Computed values

potassium aluminium tetrafluoride (KAlF4) (I-4m2), (100) facet, 7.3 Å film
functional: PBE
electron affinity: 2.7 eV

Zr2Ti2NbN5 (C2/m)
functional: MACE-MPA-0 (machine-learned potential)
volume: 11 Å3/atom

HgPb3SeTe3(010) slab (Amm2), 18.2 Å film
functional: PBE
remark: doubtful: it includes the strain energy of another functional's geometry
E_surf: 0.3 J m⁻²

Na3LiS4 (P-6m2), (11-20) surface, 8.6 Å film
functional: HSE06@PBE
ionization potential: 4.8 eV